We ran MACE-MPA-0 (machine-learned potential) on orthorhombic Bi4 La3 Sb1 Y2 in #44 and found that its Hill shear modulus is 27.97 GPa, its Young's modulus (Voigt–Reuss–Hill average) is 70.19 GPa, its maximum phonon frequency at Γ (simulation cell) is 140.5 1/cm, its mixing enthalpy with respect to Immm La5Bi4Sb and Immm Y5Bi4Sb is 13.58 meV atom⁻¹, its ν (Hill average) is 0.255 and its speed of sound (longitudinal, polycrystalline) is 3.381 km/s.